DFT results

With DFT-PBEsol, we obtain for Hf5N2Zr2 [C2/m] a density of states within about 0.2 eV of the Fermi level of 0.882 states/eV per atom, a shear modulus (Hill average) of 62.11 GPa, a Young's modulus (Hill average) of 163.0 GPa, a Poisson's ratio (Hill average) of 0.312, a longitudinal speed of sound in a polycrystal of 4.440 km/s and a transverse speed of sound in a polycrystal of 2.321 km/s. Calculations on a (001)-oriented AgBa4Ge surface [C2/c] (6.2-Å-thick slab) with DFT-r2SCAN yield a density of states within about 0.2 eV of the Fermi level of 0.700 states/eV per atom. With r²SCAN+SOC, we obtain for a (001)-oriented In8Mg surface [I4/mmm] (9.8-Å-thick slab) (remark: doubtful) a density of states within about 0.2 eV of the Fermi level of 0.369 states/eV per atom. Calculations on O3RuTi [P21/m] with DFT-HSE06 yield a computed band gap of 2.0 eV. Calculations on strontium trisulfide [Aea2] with DFT-r2SCAN yield a lattice constant a of 6.920 Å, a lattice constant b of 8.127 Å and a lattice constant c of 7.163 Å. Calculations on In3WO3F3 [R3] with DFT-PBEsol yield an onset of strong absorption (10 per μm) of 2.140 eV, a reflectance at 589 nm of 33.41 %, a refractive index at 589 nm of 3.704, an extinction coefficient at 589 nm of 0.349, a refractive index at 193 nm of 1.994 and an extinction coefficient at 193 nm of 1.292. With HSE06+D3(BJ), we obtain for a neutral Mo vacancy (site 2 of 3) in TaMo3SSe7 [P3m1] (36-atom cell, from the pure elements) (remark: doubtful: it includes the strain energy of another functional's geometry) a defect formation energy of 6.6 eV. With SevenNet-0 (machine-learned potential), we obtain for Au2NSr4 [I4/mmm] a shear modulus (Hill average) of 14.01 GPa, a Young's modulus (Hill average) of 36.65 GPa, an elastic constant C11 of 52.26 GPa, an elastic constant C12 of 14.74 GPa, an elastic constant C13 of 24.55 GPa and an elastic constant C33 of 55.55 GPa.